1. tetragonal BaCa2Zn3Te2O12 (I4_1/acd): HSE06 calculated energy band gap 3.95 eV
2. cubic Y2CoRu (Fm-3m): r2SCAN G-modulus 47 GPa, modulus of elasticity 121 GPa
3. monoclinic Co2Ni3Pt9 (P2/m): r2SCAN bulk modulus B0 231 GPa
4. Rh4CuIn5 (P4/m), (100) surface: r2SCAN+rVV10 specific surface energy 1.47 J m-2
5. GdHfTaO6 (Pna21): r2SCAN atomic volume 12.7 Å^3/atom
6. Mn8Co15AuSn8 (F-43m): r2SCAN bulk modulus B0 168 GPa
7. orthorhombic Na2PtAs2 (Cmcm): r2SCAN+rVV10 mass density 6.04 g/cm3, E_hull (compound itself excluded from the hull) 244 meV atom⁻¹, E_coh 3.28 eV atom⁻¹, DOS(EF) 0.42 per eV per atom
8. Cs8Li4Ga3AlAs8 (C2), (100) surface: HSE06, as a correction to r2SCAN+rVV10 IP (HSE06) 1.42 eV, E_vac − E_CBM (HSE06, most stable face) -0.09 eV
9. tetragonal ordered CdSe0.75S0.25 (I-42m): r2SCAN atomic volume 27.9 Å^3/atom
10. monoclinic SrCaYAgHg2O6 (P2_1/m): r2SCAN+rVV10 bulk modulus B0 48 GPa
11. MnSn2O6 (P42/mnm): r2SCAN+U largest atom-resolved magnetic moment 2.67 μ_B, μ0M 0.35 T, energy gain of the FM state over the most stable alternative spin configuration 4 meV per magnetic atom
12. tetragonal BaCa8La2Y2Hf16Cu6Te12Se (P4/mmm): r2SCAN magnetic moment 0.00 μ_B/atom
13. Pt4Cu (I4/m): r2SCAN atomic volume 14.6 Å^3/atom
14. AlZr3Ti5WO20 (P-1): DD-r2SCANH with spin-orbit coupling offset of the lowest direct gap above the band gap computed with DD-r²SCANH 0.10 eV
15. orthorhombic SnS2 (Imma): r2SCAN+rVV10 magnetic moment 0.00 μ_B/atom
16. ThMnAsN (P4/nmm): r2SCAN largest atom-resolved magnetic moment 3.89 μ_B, μ0M 0.00 T, energy gain of the FM state over the most stable alternative spin configuration -473 meV per magnetic atom
17. TlBaBiTeO6 (P4/nmm): r2SCAN atomic volume 15.4 Å^3/atom
18. tetragonal LaZrAs (P4/nmm): r2SCAN (remark: the magnetic order is undecided) largest atom-resolved magnetic moment 0.23 μ_B, μ0M 0.00 T, magnitude of the spin polarisation of the Fermi-level density of states 0.00 %, energy gain of the FM state over the most stable alternative spin configuration -1 meV per magnetic atom
19. beta-CdUO4: r2SCANh magnetic moment 0.00 μ_B/atom
20. trigonal SrLuMgGa2Se6F (P312), (0001) facet: r2SCAN+rVV10 specific surface energy 0.52 J m-2
21. trigonal AsO (P3m1): r2SCAN+rVV10 mass density 3.35 g/cm3, E_hull (compound itself excluded from the hull) 72 meV atom⁻¹, E_coh 3.97 eV atom⁻¹
22. orthorhombic Ca3TeSe2 (Pmmn): r2SCAN+rVV10 G-modulus 33 GPa, modulus of elasticity 82 GPa
23. cubic PbCu4Au3O12 (Im-3): r2SCAN mass density 9.84 g/cm3, E_hull (compound itself excluded from the hull) 37 meV atom⁻¹, E_coh 3.64 eV atom⁻¹, DOS(EF) 0.44 per eV per atom
24. Sr3Ag9S8 (R3m): r2SCAN atomic volume 22.1 Å^3/atom